{"formula": "clean TiN(100) slab", "case": "N atom (bonded to 2 C and Zr, and to Ti of the surface; one of 3 alike) of intact adsorbed Zr(NMe2)4, at a coverage of 0.86/nm²", "xc": "RPBE ΔSCF on r²SCAN+rVV10 geometries", "remark": "its lab check passed, but had no case like this; the hole is probably overscreened in this small cell", "EB(N 1s) (EF = 0, calibrated to one experimental line) [eV]": 399.07, "XPS chemical shift of N 1s from the substrate component [eV]": 1.85}
{"formula": "β-Si3N4(0001) with 6.0 NH2 and 6.0 NH per nm²", "case": "surface N atom (bonded to H and Si, and to Si of the adsorbate; donating an H bond to N; level with the adsorbate-free surface's top heavy atom) beside the adsorbed product of the step N-SiH2I* + NH3 → N-SiH2(NH2)* + HI (earlier: SiH2I2 binds at N-H and loses I as HI), coverage 0.67 per nm²", "xc": "PBEsol ΔSCF on r²SCAN+rVV10 geometries", "remark": "its lab check passed, but had no case like this; the product may have lower forms", "N 1s binding energy (referenced to the vacuum level of the adsorbate-free surface, calibrated to one measured line) [eV]": 401.56, "XPS chemical shift of N 1s from the substrate component [eV]": 1.01}
{"formula": "bare AlN(10-10)", "case": "surface N atom (bonded to 3 Al, and to C of the adsorbate; 0.1 Å above the adsorbate-free surface's top heavy atom) beside reacted acetylacetone (enol) (split into C5H7O2 (on Al and N) and H (on N)), coverage 1.08 per nm²", "xc": "PBEsol ΔSCF on r²SCAN+rVV10 geometries", "remark": "its lab check passed, but had no case like this; other products may be lower", "N 1s binding energy (referenced to the vacuum level of the adsorbate-free surface, calibrated to one measured line) [eV]": 401.95, "XPS chemical shift of N 1s from the substrate component [eV]": 0.60}
{"formula": "HfO2 (amorphous, 6.7 surface OH per nm²)", "case": "N atom (in C11H24HfN3; bonded to 2 C and Hf; one of 2 alike) of reacted HfCp(NMe2)3 (split into C9H17HfN2 (on O) and C2H7N (with H from the slab, with no bond to the surface)), at a coverage of 0.84/nm²", "xc": "HSE06 ΔSCF on r²SCAN+rVV10 geometries", "remark": "its lab check passed, but had no case like this; one small patch, and a learned potential made the glass; other products may be lower", "N 1s binding energy (referenced to the vacuum level of the adsorbate-free surface, calibrated to one measured line) [eV]": 401.39}
{"formula": "clean W(110)", "case": "N atom (in C6H6N; bonded to H and C, and to 2 W of the surface) of the adsorbed product of the step aniline → NHPh* + H* (aniline dissociates at a bond to H), at a coverage of 0.88/nm²", "xc": "r²SCAN ΔSCF on r²SCAN+rVV10 geometries", "remark": "its lab check passed, but had no case like this; the product may have lower forms", "EB(N 1s) (EF = 0, calibrated to one experimental line) [eV]": 398.51}
{"formula": "clean RuAl(110) slab", "case": "N atom (bonded to 2 N, and to Ru of the surface) of intact adsorbed benzotriazole, at a coverage of 1.00/nm²", "xc": "PBEsol ΔSCF on r²SCAN+rVV10 geometries", "remark": "its lab check passed, but had no case like this", "EB(N 1s) (EF = 0, calibrated to one experimental line) [eV]": 399.77}
{"formula": "bare Rh(111)", "case": "N atom (in H3NSi3; bonded to 3 Si, and to Rh of the surface) of reacted trisilylamine (split into H3NSi3 (on Rh) and 6 × H (on Rh)), coverage 1.01 per nm²", "xc": "PBEsol ΔSCF on r²SCAN+rVV10 geometries", "remark": "its lab check passed, but had no case like this; other products may be lower", "EB(N 1s) (EF = 0, calibrated to one experimental line) [eV]": 397.26}
{"formula": "clean Al(111)", "case": "N atom (in C2H6N; bonded to 2 C, and to Al of the surface) of the adsorbed product of the step SiMe3(NMe2) → SiMe3* + NMe2*, at a coverage of 0.91/nm²", "xc": "PBEsol ΔSCF on r²SCAN+rVV10 geometries", "remark": "its lab check passed, but had no case like this; the product may have lower forms", "EB(N 1s) (EF = 0, calibrated to one experimental line) [eV]": 397.64}
{"formula": "gaseous trimethyl(pyrrolidino)silane (SiMe3(NC4H8))", "case": "N atom (bonded to 2 C and Si), isolated molecule", "xc": "HSE06 ΔSCF on r²SCAN+rVV10 geometries", "vacuum-referenced N 1s core-level binding energy calibrated against one experimental peak [eV]": 403.36, "N 1s CLS relative to N coordinated to 3 H in an isolated NH3 molecule [eV]": -2.16}
{"formula": "monoclinic HfO2(010) between TiN(001) electrodes with 3.7 more O per nm²", "case": "N atom (bonded to 6 Ti at 2.10 to 2.14 Å; 3.0 Å from the defect's centre; 2.1 Å into the electrode from the electrode's outer plane) at O on N's site (4.2 Å into the electrode from the electrode's outer plane) in a stack", "xc": "LAK ΔSCF on r²SCAN geometries", "remark": "atoms' shifts narrowly missed their lab check; one small model of the interface", "EB(N 1s) relative to EF, calibrated to one measured peak [eV]": 397.18, "N 1s BE shift vs. the mean BE inside the defect-free electrode [eV]": 0.08}
{"formula": "monoclinic HfO2(001) between TaN(001) electrodes", "case": "N atom (bonded to 1 Hf at 2.20 Å and 5 Ta at 2.25 to 2.40 Å; in the electrode's outer plane) in a stack", "xc": "r²SCAN ΔSCF", "remark": "atoms' shifts narrowly missed their lab check; one small model of the interface; the stack has a lower, rebuilt form", "EB(N 1s) relative to EF, calibrated to one measured peak [eV]": 397.96, "relative N 1s binding energy (mean line inside the electrode set to zero) [eV]": 0.26}
{"formula": "α-cristobalite SiO2(101) surface with 4.9 single silanol groups per nm²", "case": "N atom (in C9H24HfN3O3; bonded to 2 C and Hf; one of 3 alike) of the adsorbed product of the step O-Hf(NEtMe)3* + O3 → O-Hf(NEtMe)2(NMeCHMe-OOOH)* (earlier: Hf(NEtMe)4 binds at O-H and loses NEtMe as HNEtMe), at a coverage of 0.61/nm²", "xc": "HSE06 ΔSCF on r²SCAN+rVV10 geometries", "remark": "its lab check passed, but had no case like this; the product may have lower forms", "N 1s binding energy (referenced to the vacuum level of the adsorbate-free surface, calibrated to one measured line) [eV]": 402.93}
{"formula": "gaseous (dimethylamino)silane (SiH3(NMe2))", "case": "N atom (bonded to 2 C and Si), isolated, in vacuum", "xc": "r²SCAN ΔSCF on r²SCAN+rVV10 geometries", "vacuum-referenced N 1s core-level binding energy calibrated against one experimental peak [eV]": 404.34, "N 1s CLS relative to N coordinated to 3 H in an isolated NH3 molecule [eV]": -1.18, "initial-state term of ΔEB(N 1s) relative to N attached to 3 H in NH3 gas [eV]": 0.30, "screening contribution to the N 1s binding energy shift with respect to N bound to 3 H atoms in gaseous NH3 [eV]": -1.48}
{"formula": "bare α-Al2O3(0001)", "case": "N atom (in C2H6N; bonded to 2 C, and to Al of the surface) of the adsorbed product of the step SiMe2(NMe2)2 → SiMe2(NMe2)* + NMe2*, coverage 0.73 per nm²", "xc": "r²SCAN ΔSCF on r²SCAN+rVV10 geometries", "remark": "its lab check passed, but had no case like this; the product may have lower forms", "N 1s binding energy (referenced to the vacuum level of the adsorbate-free surface, calibrated to one measured line) [eV]": 401.64}
{"formula": "clean Ir(111)", "case": "N atom (bonded to N, and to Ir of the surface) of intact adsorbed N2O, at a coverage of 0.98/nm²", "xc": "PBEsol ΔSCF on r²SCAN+rVV10 geometries", "remark": "at best metastable, as a reacted form is lower", "EB(N 1s) (EF = 0, calibrated to one experimental line) [eV]": 397.60}
{"formula": "gaseous pentakis(dimethylamido)tantalum (Ta(NMe2)5)", "case": "N atom (bonded to 2 C and Ta; N-C 1.45 Å, N-Ta 1.98 Å), isolated, in vacuum", "xc": "HSE06 ΔSCF on r²SCAN+rVV10 geometries", "remark": "its lab check passed, but lacked some of these elements", "vacuum-referenced N 1s core-level binding energy calibrated against one experimental peak [eV]": 403.38, "N 1s CLS relative to N coordinated to 3 H in an isolated NH3 molecule [eV]": -2.14}
{"formula": "pristine C54 TiSi2(001)", "case": "N atom (bonded to 2 C and Si) of intact adsorbed SiMe2(NMe2)2, at a coverage of 0.64/nm²", "xc": "RPBE ΔSCF on r²SCAN+rVV10 geometries", "remark": "its lab check passed, but had no case like this; the thin slab distorts; the surface is metastable, as it has a lower form; the hole is probably overscreened in this small cell", "EB(N 1s) (EF = 0, calibrated to one experimental line) [eV]": 399.52}
{"formula": "clean Ru(0001)", "case": "N atom (bonded to 2 C and Hf) of intact adsorbed Hf(NMe2)4, at a coverage of 0.99/nm²", "xc": "RPBE ΔSCF on r²SCAN+rVV10 geometries", "remark": "its lab check passed, but had no case like this; the hole is probably overscreened in this small cell; a charge-transfer final state, so the main line may lie higher", "EB(N 1s) (EF = 0, calibrated to one experimental line) [eV]": 398.01}
{"formula": "bare non-crystalline InGaZnO4", "case": "N atom (bonded to 2 C, and to Zn of the surface) of intact adsorbed pyridine, at a coverage of 0.86/nm²", "xc": "r²SCAN ΔSCF on r²SCAN+rVV10 geometries", "remark": "its lab check passed, but had no case like this; one small patch, and a learned potential made the glass", "N 1s binding energy (referenced to the vacuum level of the adsorbate-free surface, calibrated to one measured line) [eV]": 406.03}
{"formula": "NH2/H-terminated Si(100)-(2×1) (one of each per dimer, all NH2 on the same side of the dimer row)", "case": "surface N atom (bonded to H and Si, and to Hf of the adsorbate; level with the adsorbate-free surface's top heavy atom) beside the adsorbed product of the step N-H* + Hf(NEtMe)4 → N-Hf(NEtMe)3* + HNEtMe, at a coverage of 0.85/nm²", "xc": "HSE06 ΔSCF on r²SCAN+rVV10 geometries", "remark": "its lab check passed, but had no case like this; the product may have lower forms", "N 1s binding energy (referenced to the vacuum level of the adsorbate-free surface, calibrated to one measured line) [eV]": 400.88}
{"formula": "bare NiAl(110)", "case": "N atom (bonded to 2 C and Zr, and to Al of the surface; one of 2 alike) of intact adsorbed Zr(NMe2)4, coverage 1.08 per nm²", "xc": "PBEsol ΔSCF on r²SCAN+rVV10 geometries", "remark": "its lab check passed, but had no case like this", "EB(N 1s) (EF = 0, calibrated to one experimental line) [eV]": 398.27}
{"formula": "Mo(110)-(2×1) with 0.5 ML of O in threefold hollow sites", "case": "N atom (in H3N2; bonded to H and N, and to 2 Mo of the surface) of the adsorbed product of the step N2H4 → NHNH2* + H* (N2H4 dissociates at a bond to H), at a coverage of 0.89/nm²", "xc": "RPBE ΔSCF on r²SCAN+rVV10 geometries", "remark": "the product may have lower forms", "EB(N 1s) (EF = 0, calibrated to one experimental line) [eV]": 399.24}
{"formula": "bare MgO(100)", "case": "N atom (bonded to 2 C and Hf) of intact adsorbed Hf(NMe2)4, coverage 0.71 per nm²", "xc": "HSE06 ΔSCF on r²SCAN+rVV10 geometries", "remark": "its lab check passed, but had no case like this", "N 1s binding energy (referenced to the vacuum level of the adsorbate-free surface, calibrated to one measured line) [eV]": 401.91}
{"formula": "N-incorporated SiO2 on 4H-SiC(11-20)", "case": "N atom (bonded to 3 Si at 1.76 to 1.78 Å; 1.8 Å from the defect's centre; 0.9 Å into the 4H-SiC from the interface) at a Si dangling bond (backed by two C and one N) (charge 0; spin moment 1 μB; 0.7 Å into the 4H-SiC from the interface) in a stack", "xc": "r²SCAN ΔSCF on HSE06 geometries", "remark": "atoms' shifts narrowly missed their lab check; one small model of the interface; the mean of any spin-split line", "N 1s core-level binding energy referenced to the VBM of 4H-SiC and calibrated against one experimental peak [eV]": 396.32}